First-principles data

When a Cd atom occupying an Al lattice site in MnAl12 [Im-3] (1-in-24 replacement) is calculated with PET-OMAD-S (machine-learned potential), the substitution energy is 0.5 eV.
When a Pb atom occupying a Bi lattice site in TlCu2BiCl6 [R-3] (1-in-4 replacement) is calculated with WC (remark: doubtful: it includes the strain energy of another functional's geometry), the substitution energy is 0.0 eV.
When a Se atom occupying a P lattice site (site 3 of 3) in La2Ni4GeP3 [Cmm2] (1-in-9 replacement) is calculated with DFT-r2SCAN, the substitution energy is 0.3 eV.
When a Pd atom occupying a Co lattice site (next to 4 Co and 8 Ni) in WCo3Ni4 [I4/mmm] (1-in-12 replacement) is calculated with vdW-DF2 (remark: doubtful: it includes the strain energy of another functional's geometry), the substitution energy is 0.1 eV.
We ran r2SCAN+rVV10 on a Bi atom occupying a Te lattice site in Ag2ZnSnS3Te [P1] (1-in-5 replacement) (remark: doubtful: it includes the strain energy of another functional's geometry) and found that its substitution energy is 1.1 eV.
We ran DFT-r2SCAN on an Al atom occupying a Ge lattice site in Hf3GeCN [P-3m1] (1-in-6 replacement) and found that its substitution energy is 0.2 eV.
When Ti substituting for Sn in L12 Pd3Sn [Pm-3m] (1 in 8) is calculated with optB88-vdW (remark: doubtful: it includes the strain energy of another functional's geometry), the substitution energy is -0.7 eV.
When an As atom occupying a P lattice site in CaRuFeP2 [I-4m2] (1-in-10 replacement) is calculated with DFT-r2SCAN, the substitution energy is 0.8 eV.
When a Hg atom occupying an In lattice site in AgCuInGaSe4 [I-4] (1-in-4 replacement) is calculated with PET-OMAD-S (machine-learned potential), the substitution energy is 0.9 eV.
We ran PET-MAD-S 1.6 (machine-learned potential) on a C atom occupying a Si lattice site in Ge5Si [R32] (1-in-8 replacement) and found that its substitution energy is 2.1 eV.
When a S atom occupying a P lattice site (site 2 of 5) in B6P5As [Cm] (1-in-10 replacement) is calculated with DFT-r2SCAN, the substitution energy is 1.9 eV.
We ran DFT-HSE06 on a Fe atom occupying an Ag lattice site in chalcopyrite AgGaTe2 (1-in-8 replacement) (remark: doubtful: it includes the strain energy of another functional's geometry) and found that its substitution energy is 0.5 eV.